Calculated properties

When thermal ALD of TiSi2 on Si-terminated C49-TiSi2(021) (axes a < c < b) from TiF4, then SiH3CH3 (doses: 10 Pa for 2 s then 100 Pa for 10 s, with 5 s purges) is calculated with a mean-field microkinetic model on optB88-vdW//rev-vdW-DF2 (worse than guessing on published processes) (remark: this model missed its lab check; some by-products' volatility is assumed; saturation is unsure, as dense layers rebuild the surface; no growth of TiSi2, with solid C favoured; that may be false, as this functional puts deposition too far uphill), the net areal density of Si atoms added per cycle at 400 °C is 0.00 atoms/nm² and the net areal density of Ti atoms added per cycle at 400 °C is 0.00 atoms/nm².
When an ordered monolayer of the carboxylic acid C13H10O2 (R-COOH → RCOO* + ½ H2, R = biphenyl-4-yl) on bare Ag(111) substrate (3.97 molecules per nm², 2 per cell) is calculated with optB88-vdW on rev-vdW-DF2 geometries (remark: not checked against measurements), the reaction energy per molecule relative to the uncoated surface and gas-phase molecules (negative = favorable) is -1.25 eV.
We ran CCSD(T)//ωB97X-D3(BJ) on the reaction of BCl₃ with CH₃SH to form BCl₂SCH₃ and HCl in the gas phase and found that its H(products) − H(reactants) at 298 K is -6.9 kJ/mol.
When the reaction Hf-O + H2S → Hf-SH + H-O of one molecule with one Hf-O bond in amorphous-phase HfSiO₄ (at one 2 Å bond picked for a low transition state, with the attacked Hf bonded to 6 O, and the leaving O to 1 Si and 1 Hf at an angle of 164° to the bond) is calculated with r²SCAN+rVV10 (remark: a learned potential made the glass; other bonds change too; the attacked bond doesn't fully break; a higher saddle may lie on the way), the zero-point correction to E_TS, with the free gas and the empty glass as reference is 0.01 eV.
We ran CCSD(T)//ωB97X-D3(BJ) on the gas-phase dissociative electron attachment e⁻ + TaF5(NH3) → TaF4(NH3) + F⁻ (remark: not checked against measurements) and found that its thermochemical threshold E_th(0 K) is 3.02 eV.
When O_i point defect near the interface of a-Al₂O₃ on a-InGaZnO₄ (5.0 Å into the amorphous Al2O3 from interface 2, bonded to 1 O at charge +2, bonded to 3 Al at charge -2) is calculated with DFT-HSE06 (remark: one site in one model; a metastable level; not converged with the cell's size; its depth differs with its charge; this method missed its lab check), the E(0/-1) − E_V, with E_V of amorphous InGaZnO₄ is 2.41 eV, the thermodynamic transition level (0/-1), energy below the conduction band minimum of amorphous InGaZnO₄ is 0.21 eV, the E(0/-1) − E_V, with E_V of amorphous Al₂O₃ is 2.11 eV, the thermodynamic transition level (0/-1), energy below the conduction band minimum of amorphous Al₂O₃ is 3.33 eV, the E(-1/-2) − E_V, with E_V of amorphous InGaZnO₄ is 1.86 eV and the thermodynamic transition level (-1/-2), energy below the conduction band minimum of amorphous InGaZnO₄ is 0.77 eV.
We ran PBEsol on HSE06 geometries on Pt replacing Ga (Pt_Ga) in GaN (charge -1, spin 1, about C3v symmetry, nucleus: Ga with 4 N at 1.90 to 1.96 Å, 3.03 Å from the atom with the most spin, mean of 3 alike) and found that its nuclear quadrupole coupling constant (NQCC) of gallium-69 is -11.7 MHz and its N↑ − N↓ in the atom's Voronoi cell is 0.010 electrons.
We ran r²SCAN molecular dynamics on the recoil ejection of Si from the surface of F/Si(111) with one F atop every surface Si atom (kick along the outward normal to the Si atom, which has 4 Si-Si bonds to the surface and lies 2.36 Å below the highest atom, 1.15 nm² cell at 0 K, one trajectory after a recoil of 13.01 eV) and found that its magnetization integrated over the atomic spheres of the Si at 5.8 fs is 0.00 μ_B, its magnetization integrated over the atomic spheres of the Si at 12.03 fs is 0.00 μ_B, its magnetization integrated over the atomic spheres of the Si at 17.71 fs is 0.00 μ_B, its magnetization integrated over the atomic spheres of the Si at 25.49 fs is 0.01 μ_B, its magnetization integrated over the atomic spheres of the Si at 34.48 fs is 0.08 μ_B and its magnetization integrated over the atomic spheres of the Si at 42.85 fs is 0.08 μ_B.
When Re replacing Mg (Re_Mg) in ordered Mg₀.₇₅Cd₀.₂₅Te (P4̄3m) (an ordered alloy) is calculated with DD-RSH-CAM, the zero-phonon energy for electron capture at a centre of charge +1 is 2.28 eV, the structural relaxation energy after a defect of charge +1 captures an electron is 0.43 eV, the mean energy of the phonons coupled to electron capture by a center of charge +1 is 19 meV, the HR factor S, lower limit (e⁻ capture, charge state +1) is 22.5, the configuration-coordinate crossing-point barrier for electron capture by the +1 charge state is 2.00 eV and the peak emission energy E_em for electron capture at charge +1 (if radiative) is 1.85 eV.
When interstitial Cl in amorphous In-Ga-Zn oxide (In:Ga:Zn = 2:1:1) (charge -1, as a chloride ion, with Cl bonded to Ga at 2.49 Å, In at 2.68 Å, In at 2.74 Å, In at 2.93 Å) is calculated with DFT-r2SCAN (remark: a learned potential made the glass), the wavenumber of the highest harmonic normal mode of the defect in a frozen host is 251 cm-1 and the Bader charge on that Cl atom is -0.69 e.
When the H–S complex (Hᵢ–S_O) in monoclinic HfO₂ (P2₁/c) (charge +3, on the O site with 3 Hf at 2.04 to 2.14 Å, atom: S with 1 O at 1.70 Å and 4 Hf at 2.50 to 3.23 Å, part of the defect) is calculated with r²SCAN ΔSCF (remark: such values missed their lab check, which had only other elements), the ΔE_B(S 2p) relative to S_O (q = 0) is 3.51 eV, the S 2p initial-state CLS vs. S_O (q = 0) is 3.39 eV and the core-hole screening contribution to the S 2p binding-energy shift with respect to substitutional S_O with charge 0 is 0.12 eV.
We ran DFT-HSE06 on a Ga vacancy near the HfO₂/GaN(0001) interface (6.1 Å into the GaN from interface 1, the Ga face, (0001), of GaN against HfO2, at a site bonded to 4 N) (remark: one site in one model) and found that its integrated spin density in charge state 0 is 3 μ_B, its shortest N···N separation across the vacancy, charge state 0 is 3.44 angstrom and its largest local magnetic moment by Hirshfeld analysis, on N, charge state 0 is 0.74 μ_B.
When an O atom (neighbours Zn at 1.84 Å (which has 4 O), Zn at 1.84 Å (4 O), In at 2.11 Å (4 O); H at 2.26 Å; 2.26 Å from the defect) at an O vacancy with one H 4.1 Å away (charge -1; as H on metal; the missing O was bonded to 1 In and 3 Zn; the metals nearest to the vacant site are In at 1.4 Å, Zn at 1.8 Å, Zn at 2.1 Å, Zn at 2.7 Å and Zn at 3.3 Å) in amorphous In-Zn oxide (In:Zn = 1:3) is calculated with LAK ΔSCF on r²SCAN geometries (remark: not checked against measurements; a learned potential made the glass; it may ionize in a larger cell; metals trap two of the electrons, and in HSE06 such forms are almost never as stable as charge +1; without the cell's charged background, about 0.2 eV higher per unit of positive charge), the oxygen 1s core-level binding energy minus its mean value in the film without defects is -1.21 eV.
We ran HSE06 on r²SCAN geometries on α-Ga2O3 (R-3c) with Ti on 3.12% of the Ga sites (1.3×10²¹ cm⁻³) (periodic array of neutral dopants, at the undoped r2SCAN lattice, site symmetry 1, no spin-orbit coupling) (remark: not checked against measurements; another form is close in energy, and other methods may prefer it) and found that its calculated mean in-gap impurity-band position ⟨E_IB⟩ − E_VBM (majority spin) is 3.36 eV, its calculated lower edge of the spin-up (majority) impurity band in the bandgap relative to E_V is 3.36 eV, its calculated top of the majority-spin in-gap impurity band relative to the VBM is 3.37 eV, its occupancy of the majority-spin in-gap impurity band is 100 %, its in-gap IB weight on Ti (majority spin, ↑) is 86 % and its in-gap IB weight on the NN atoms of Ti (majority spin, ↑) is 8 %.
We ran DFT-r2SCAN on an O atom (bonded to 2 Ga and 2 Zn; 3.57 Å from the defect) at an O vacancy with one H 2.5 Å away (charge -1; as H on metal; the missing O was bonded to 1 Ga and 2 Zn; the metals nearest to the vacant site are Ga at 1.6 Å, Zn at 1.7 Å, Zn at 2.2 Å, Ga at 2.9 Å and Ga at 3.3 Å) in a-GaZnO (Ga:Zn = 1:1) (remark: such values missed their lab check; a learned potential made the glass; metals trap two of the electrons) and found that its ¹⁷O quadrupolar coupling constant C_Q is -3.18 MHz and its EFG asymmetry parameter η is 0.29.
When an O atom (of a hydroxyl; neighbours Ga at 1.92 Å (which has 4 O), Ga at 2.17 Å (5 O), In at 2.37 Å (6 O); H at 0.994 Å; 0.99 Å from the defect) at interstitial H (charge +1; as a hydroxyl; nearest metals Ga at 2.2 Å, Ga at 2.5 Å, In at 2.7 Å, In at 2.8 Å and Ga at 2.8 Å) in a-InGaO (In:Ga = 2:1) is calculated with LAK on r²SCAN geometries (remark: such values missed their lab check; a learned potential made the glass), the ¹⁷O quadrupolar coupling constant C_Q is 4.54 MHz and the EFG asymmetry parameter η is 0.89.
When Sr₄Sn₃O₁₀ in the Ruddlesden-Popper structure (stress-free, space group P21/c, the ideal Ruddlesden-Popper cell's axes a ≤ b, single domain at 0 K and fixed strain) is calculated with DFT (LDA) (remark: the Ruddlesden-Popper cell can't hold tilts that may lower it), the lowest eigenvalue of ε(0) is 13.7, the median eigenvalue of the static permittivity tensor ε_s is 14.7 and the maximum principal static relative permittivity is 18.6.
When N diffusion along the coincidence interface of Ir(111) with Al-terminated α-Al2O3(0001) (matched at 3:1 surface cells, rotated by 30°, Al2O3 strained by -1.1% and -1.1%) is calculated with DFT-r2SCAN (remark: this method missed its lab check; an idealized interface; the cell's two interfaces act on each other across the thin layer), the nitrogen interstitial migration energy in the [1̄01] direction is 1.42 eV and the nitrogen interstitial migration energy in the [12̄1] direction is 1.42 eV.
When Si₃H₈* → SiH₃SiH₂SiH₂* + H* on the Si-terminated NbSi₂(101̄2) surface with 7.8 CH₃/nm² preadsorbed (1.53 nm² cell) is calculated with rev-vdW-DF2 (remark: this method missed its lab check on clean surfaces' barriers; the surface itself rearranges; it may split as it lands; may include a further rebuilding of the surface; getting through the layer probably has a higher barrier; the top lies below the separated reactants or products), the forward barrier E_a,fwd, referenced to the adsorbed reactant is -0.02 eV.
When the F–Be complex (F_O–Be_Ga) in monoclinic Ga₂O₃ (charge +1, spin 1/2, on the Ga site with 4 O at a mean 1.84 Å and the O site with 3 Ga at a mean 1.91 Å, about C1 symmetry, nucleus: O with 3 Ga at 1.87 to 1.99 Å, 2.43 Å from the atom with the most spin) is calculated with r²SCAN on HSE06 geometries, the ¹⁷O quadrupole coupling constant is 1.13 MHz and the N↑ − N↓ in the atom's Voronoi cell is 0.237 electrons.
We ran binary-encounter-Bethe (BEB) theory on G0W0 levels//ωB97X-D3(BJ) on gaseous GaMe(dmae) (name: (2-dimethylaminoethoxo)(methyl)gallium) (remark: not checked against measurements) and found that its electron energy at the ionization cross section maximum is 76 eV.
When the second intermediate of Si–Si bond scission in SiH(OH)₂–SiH₃ (Si cluster model) by aqueous NH₂O⁻ (3 further explicit waters, etchant at 1 mol/L, associative path; at this point: with the bond broken and a new group on the center) is calculated with ωB97M-V/SMD//B3LYP-D4, the IAO charge on the central Si atom is 1.66 e and the leaving Si atom charge (IAO) is -0.29 e.
When Si–Si bond cleavage by aqueous NH₂O⁻ at the (100)-like SiF₂-Si edge site of the H-terminated Si10 cage cluster (3 further explicit waters, etchant at 1 mol/L, associative path) is calculated with ωB97M-V/C-PCM//B3LYP-D4 (remark: this method missed its lab check; in ωB97M-V/SMD it lies below a neighboring minimum, so is no barrier from that side), the relative Gibbs energy of the third transition state (hydrogen transfer, 25 °C, separated reactants = 0) is -33.9 kJ/mol.
When a Zn atom (bonded to 4 O and 1 H; to 4 O without the defect; 1.79 Å from the defect) at an O vacancy with one H 2.3 Å away (charge -1; as H on metal; the missing O was bonded to 1 In and 4 Zn; the metals nearest to the vacant site are Zn at 1.5 Å, Zn at 1.7 Å, Zn at 2.0 Å, Zn at 2.4 Å and In at 2.4 Å) in a-InZnO (In:Zn = 1:5) is calculated with DFT-r2SCAN (remark: not checked against measurements; a learned potential made the glass; it may ionize in a larger cell; metals trap two of the electrons, and in HSE06 such forms are almost never as stable as charge +1; without the cell's charged background, about 0.2 eV higher per unit of positive charge; with the core hole its sign may differ), the ΔE_B(Zn 1s, initial state) with respect to the pristine-film Zn average is -0.18 eV and the initial-state Zn 1s core-level binding energy shift relative to the same atom in the defect-free structure is 0.11 eV.
We ran PBEsol at r²SCAN's lattice on the H–La complex (Hᵢ–La_Hf) in ordered Hf₀.₅Zr₀.₅O₂ (Pc) (polar orthorhombic phase, Hf and Zr in alternate (001) planes, charge -2, C1 symmetry) and found that its hydrogen–zirconium bond distance in the defect center is 2.026 angstrom.
We ran rev-vdW-DF2//r²SCAN+rVV10 on the etch step COF2(g) → COF (on 1 Cu and 1 O) + F (on 2 Cu), with the surface's Cu-Cu formed, and Cu-Cu, Cu-Cu, Cu-O and Cu-O parted (COF2 breaking its C-F bond) on Cu₂O(111) at zero adsorbate coverage (1.24 nm² cell) (remark: not checked against measurements; the path starts from an adduct; the reference surface relaxed to a lower form; the saddle covers only a later part of the step; the surface is metastable, as it has a lower form) and found that its activation energy from the adsorbed state is 0.20 eV, its energy of the TS referenced to the separated reactants is -0.38 eV and its highest overall barrier between any state and a later state on the energy profile is 0.20 eV.
When the oxidation by HO₂⁻(aq) of the Si-C bond of the Si(OH)₂F-CH₃ cluster, a model of low-k organosilicate (3 further explicit waters, etchant at 1 mol/L, multistep oxidation) is calculated with ωB97M-V/C-PCM//B3LYP-D4 (remark: this method missed its lab check; probably too high, as this functional overestimates saddles with a long O-O bond), the ΔG‡ at 25 °C (maximum rise in G from the reactants or any prior minimum) is 132.8 kJ/mol and the per-bond log10 TST rate (rate in s⁻¹) for 1 M etchant at T = 25 °C is -10.5.
When an O atom (bonded to 1 Ga and 2 Zn; to 2 Ga and 2 Zn without the defect; 2.48 Å from the defect) at an O vacancy holding one H (charge +1; as H on metal; the missing O was bonded to 2 Ga and 1 Zn; nearest metals Ga at 1.8 Å, Ga at 2.2 Å, Zn at 2.4 Å, Ga at 2.9 Å and Ga at 3.1 Å) in a-GaZnO (Ga:Zn = 5:1) is calculated with DFT-r2SCAN (remark: not checked against measurements; a learned potential made the glass; without the cell's charged background, about 0.2 eV higher per unit of positive charge; with the core hole its sign may differ), the ΔE_B(O 1s, initial state) with respect to the pristine-film O average is -0.46 eV and the initial-state O 1s core-level binding energy shift relative to the same atom in the defect-free structure is 0.14 eV.
We ran DFT-r2SCAN on an In atom (bonded to 5 O and 1 H; to 5 O without the defect; 1.93 Å from the defect) at an O vacancy holding two H (charge 0; as two H on metals; the missing O was bonded to 3 In; nearest metals In at 1.9 Å, In at 2.3 Å, In at 2.4 Å, Zn at 3.2 Å and Zn at 3.3 Å) in amorphous In-Zn oxide (In:Zn = 1:1) (remark: such values missed their lab check, which had only other elements; a learned potential made the glass; includes a lasting rearrangement of the glass) and found that its ¹¹⁵In C_Q is 218 MHz and its EFG asymmetry parameter η is 0.74.
We ran PBEsol ΔSCF on r²SCAN+rVV10 geometries on a C atom (bonded to 3 H and N; C-N 1.46 Å) of intact adsorbed Hf(NEtMe)4 on O(2×2)/Ru(0001) surface with hcp-site O at 1/4 ML coverage (coverage 0.57 per nm²) (remark: its lab check passed, but had no case like this; the hole is probably overscreened in this small cell; a charge-transfer final state, so the main line may lie higher) and found that its C 1s core-level binding energy (CLBE, Fermi-level reference, aligned to one measured peak) is 286.25 eV.
We ran LAK on r²SCAN geometries on an O atom (bonded to 1 In, 1 Ga and 2 Zn; 3.87 Å from the defect) at an O vacancy holding one H (charge -1; as H on metal; the missing O was bonded to 1 In, 1 Ga and 1 Zn; nearest metals Ga at 1.8 Å, Zn at 1.9 Å, Zn at 2.5 Å, In at 2.7 Å and Ga at 3.6 Å) in In-Ga-Zn oxide (amorphous, 2:1:2 metal atomic ratio) (remark: such values missed their lab check; a learned potential made the glass; it may ionize in a larger cell; metals trap two of the electrons, and in HSE06 such forms are almost never as stable as charge +1) and found that its ¹⁷O quadrupolar coupling constant C_Q is 1.50 MHz.
When the reaction SiH3Cl* → SiH3* + Cl* on Si-terminated tetragonal WSi2(112) precovered with 14.5 Si per nm² (1.24 nm² cell) is calculated with r²SCAN+rVV10//rev-vdW-DF2 (remark: the same calculation in rev-vdW-DF2 missed its lab check on clean surfaces' barriers; the surface itself rearranges; the layer rearranges into a lower form than its reference; an adsorbed state may be short-lived; the search may have missed a lower arrangement of the layer), the forward barrier E_a,fwd, referenced to the adsorbed reactant is 0.58 eV.